According to DFT-HSE06, Ba6Zn6Ge6O23(O2) [P1] has a calculated E_g of 4.7 eV.
At the DFT-HSE06 level, AlGeSe [#164] shows a calculated E_g of 1.1 eV.
According to DFT-HSE06, bismuth(III) oxide [#205] (spin polarization neglected) has a calculated E_g of 4.0 eV. Experimentally, Bi2O3 (cubic) has a band gap of 2.9 eV (300 K, approximate).
According to DFT-r2SCAN, FeSi22O44(PO4) [#1] has a calculated E_g of 3.1 eV.
According to DFT-HSE06, MnGeO4 [P4/m] has a calculated E_g of 3.4 eV.
At the DFT-HSE06 level, TaAg3Po4 [#215] shows a calculated E_g of 1.6 eV.
At the DFT-HSE06 level, Lu5Y6CuO18 [Cm] shows a calculated E_g of 2.1 eV.
According to DFT-r2SCAN, Be3BN3 [P63mc] has a calculated E_g of 4.7 eV.
At the DFT-r2SCAN level, Mn2AlTe4 [Fd-3m] shows a calculated E_g of 0.0 eV.
At the DFT-HSE06 level, Li6MgTe4 [P42/nmc] shows a calculated E_g of 3.3 eV.
According to DFT-HSE06, NaFeS2 [#115] has a calculated E_g of 2.1 eV.
According to DFT-HSE06, BiCu6Mg4SbO12 [#162] has a calculated E_g of 1.2 eV.
According to DFT-HSE06, Sr2Cu2ZrSe5 [#12] has a calculated E_g of 0.7 eV.
According to DFT-r2SCAN, Ta5Os8Ir27 [#187] has a calculated E_g of 0.0 eV.
At the DFT-HSE06 level, Ca7BeNb8F48 [P1] shows a calculated E_g of 1.6 eV.
At the DFT-HSE06 level, ordered Hf0.5Ti0.5O2 [#146] shows a calculated E_g of 4.2 eV. As measured, Hf0.5Ti0.5O2 (orthorhombic, Pbcn) has an optical gap of 3.42 eV (nanostructure, nanocrystalline sputtered film, allowed indirect transition, optical transmission).